We ran rev-vdW-DF2 with spin-orbit coupling on a 5-layer stack of BN in Ab Bc Ca Ab Bc stacking (anion positions in capital letters, lowest atomic plane first) (remark: not checked against measurements) and found that its conduction band minimum relative to the vacuum above (at M) is -1.604 eV, its share of the conduction band minimum on layer 1 from the bottom is 1 %, its share of the conduction band minimum on layer 2 from the bottom is 6 %, its share of the conduction band minimum on layer 3 from the bottom is 21 %, its share of the conduction band minimum on layer 4 from the bottom is 39 % and its share of the conduction band minimum on layer 5 from the bottom is 33 %.
We ran HSE06 on r²SCAN+rVV10 geometries on 5-layer MoS2 with AbA CaC AbA CaC AbA stacking (anion positions in capital letters, lowest atomic plane first) (remark: not checked against measurements) and found that its conduction band minimum relative to the vacuum above (at K) is -4.268 eV, its share of the conduction band minimum on layer 1 from the bottom is 0.00 %, its share of the conduction band minimum on layer 2 from the bottom is 50 %, its share of the conduction band minimum on layer 3 from the bottom is 0.00 %, its share of the conduction band minimum on layer 4 from the bottom is 50 % and its share of the conduction band minimum on layer 5 from the bottom is 0.00 %.
We ran r²SCAN+rVV10 on a 5-layer stack of WSe2 in AbA CaC AbA BaB AcA stacking (anion positions in capital letters, lowest atomic plane first) (remark: not checked against measurements) and found that its conduction band minimum relative to the vacuum above (at 0.53 of the way from Γ to K) is -3.885 eV, its share of the conduction band minimum on layer 1 from the bottom is 9 %, its share of the conduction band minimum on layer 2 from the bottom is 30 %, its share of the conduction band minimum on layer 3 from the bottom is 32 %, its share of the conduction band minimum on layer 4 from the bottom is 23 % and its share of the conduction band minimum on layer 5 from the bottom is 5 %.